Calculated properties

Formula & Symmetry & Case & Functional & Remark & Result & lab value \\
\hline
Y$_2$ScMgO & P4/mmm, #123 & (110) slab, top layer half a plane of Y, then ScMgO & r2SCAN & - & γ$_{surf}$ 1.35 J/m2 & - \\
SrRuO$_3$ (SRO) & R$\bar{3}$c, #167 & dilute-limit Te incorporation & r2SCAN & it replaces Ru; with a chemical potential of -1.2 eV for the replaced atom & solution energy referenced to the solute's elemental chemical potential -0.05 eV & - \\
MgGe2O5 & P-1 & Dy on Mg's site, in the growth that favours it most & r²SCAN with HSE06 band edges & further charges may be stable & formation energy in the +1 charge state with the Fermi level at the valence band maximum -2.49 eV; formation energy in the -1 charge state with the Fermi level at the valence band maximum 7.08 eV & - \\
Na$_4$P$_4$O$_8$N$_4$H$_4$·2H$_2$O & C2/c, #15 & (100) slab, top layer half a plane of Na$_2$H$_2$, then O & r2SCAN & - & γ$_{surf}$ 0.38 J/m2 & - \\
Y3GaO6 & Cmc21 & - & r2SCAN & - & energy above hull (E$_{hull}$) 1 meV per atom; cohesive energy of the solid 6.67 eV per atom; calculated density 5.42 g/cm3 & - \\
Lu$_2$SiO$_5$ (lutetium oxyorthosilicate) & P2$_1$/c, #14 & Lu$_{\mathrm{i}}$ center & r²SCAN with HSE06 band edges & - & unpaired electron number in the q = +3 state 0.00; unpaired electron number in the q = +2 state 1; unpaired electron number in the q = +1 state 0.00; unpaired electron number in the q = 0 state 1 & - \\
wurtzite cadmium telluride & - & I$_{\mathrm{Te}}$ center & r²SCAN+rVV10 with HSE06 band edges & - & (0/1+) donor level above the valence band 1.60 eV; (0/1+) donor level below the conduction band 0.02 eV & CdTe (F-43m): defect level below the conduction band = 14 meV, or 0.014 eV (for I, donor, Te site, photoluminescence) \\
CaPdF$_4$ & I4/mcm, #140 & (001) slab, top layer half a plane of Pd, then 2 F, from the bulk band edges & HSE06 & - & IP 8.15 eV & - \\